DFT results

## a-SiO2 with an OH site density of 4.1 sites/nm², tricarbonyl(cycloheptatriene)molybdenum adsorbed on a full inhibitor layer of acetic acid (bound by AcOH + OH* → C2H3O2* + H2O; 3.4 per nm²), less one molecule per cell,, A = 1.45 nm² per cell
transition-state theory on r2SCAN+rVV10 results
remark: not checked against measurements; one patch of a glass that a learned potential made; the slab has a lower form; with estimated vibrations
Arrhenius desorption activation energy of the intact molecule at 250 °C: 0.67 eV
log10 of the attempt frequency for molecular desorption in s⁻¹ at 250 °C: 17.9
common logarithm of k_des in s⁻¹ for the molecularly adsorbed species leaving intact at 150 °C: 9.9
common logarithm of k_des in s⁻¹ for the molecularly adsorbed species leaving intact at 250 °C: 11.5
common logarithm of k_des in s⁻¹ for the molecularly adsorbed species leaving intact at 350 °C: 12.5

## amorphous Si3N4 with 4.3 NH2 and 4.3 NH per nm², bis(ethylcyclopentadienyl)ruthenium adsorbed on a full inhibitor layer of HCOOH (bound by HCOOH + NH2* → CHO2* + NH3; 4.3 per nm²), less one molecule per cell,, 1.16 nm² cell
transition-state theory on HSE06-D3(BJ)//r2SCAN+rVV10 results
remark: not checked against measurements; crowded by its periodic images; one patch of a glass that a learned potential made; the slab has a lower form; with estimated vibrations
Arrhenius desorption activation energy of the intact molecule at 250 °C: 1.00 eV
common logarithm of k_des in s⁻¹ for the molecularly adsorbed species leaving intact at 150 °C: 6.4
common logarithm of k_des in s⁻¹ for the molecularly adsorbed species leaving intact at 250 °C: 8.6
common logarithm of k_des in s⁻¹ for the molecularly adsorbed species leaving intact at 350 °C: 10.2

## bare (0001) face of ruthenium, (1-ethyl-1,4-cyclohexadiene)(ethylbenzene)ruthenium adsorbed on a full inhibitor layer of butylphosphonic acid (bound by BuPO3H2 → PC4H10O3* + ½ H2; 5.7 per nm²), less one molecule per cell,, A = 1.57 nm² per cell
transition-state theory on r2SCAN+rVV10 results
remark: not checked against measurements; the reference layer relaxed to a lower form; with estimated vibrations
Arrhenius desorption activation energy of the intact molecule at 250 °C: 0.67 eV
log10 of the attempt frequency for molecular desorption in s⁻¹ at 250 °C: 19.1
common logarithm of k_des in s⁻¹ for the molecularly adsorbed species leaving intact at 150 °C: 11.1
common logarithm of k_des in s⁻¹ for the molecularly adsorbed species leaving intact at 250 °C: 12.6